Calculated properties

[r2SCAN meta-GGA] As-for-Si substitution at the Si-terminated NiSi2(111)/Ta-terminated TaN(0001) (WC-type) CSL interface, substituting for Si 2.6 Å from the interface plane, one solute atom per 0.88 nm², matched at 7:12 surface cells, rotated by 10.9°, TaN strained by -1% and -1% (remark: not checked against measurements; an idealized interface, with no sites tried inside the TaN): segregation energy from a substitutional site in bulk NiSi2 (negative if bound) = -0.12 eV
[DFT (PBEsol)] S on a Si site at the Si-terminated NiSi2(111)/N-terminated TiN(111) coincidence interface, one solute atom per 0.88 nm², matched at 7:12 surface cells, rotated by 10.9°, TiN strained by -2.8% and -2.8% (remark: not checked against measurements; an idealized interface, with no sites tried inside the TiN): segregation energy from a substitutional site in bulk NiSi2 (negative if bound) (most stable site) = -1.10 eV
[RPBE] Cu replacing Si at the Σ3 (111)[1-10] symmetrical tilt grain boundary in C1 NiSi2, one solute atom per 0.88 nm² (remark: not checked against measurements): segregation energy from a substitutional site in bulk NiSi2 (negative if bound) (most stable site) = 1.08 eV